formula & case & method & closest bonding distance of adsorbate O to surface Pt [Å] & largest adsorption-induced change in C-O bond length [Å] & largest adsorption-induced change in O-H bond length [Å] \\
\hline
isopropyl alcohol adsorbate on the bare Pt(111) surface & coverage 0.94 per nm², intact & r2SCAN+rVV10 & 2.26 & 0.034 & 0.010 \\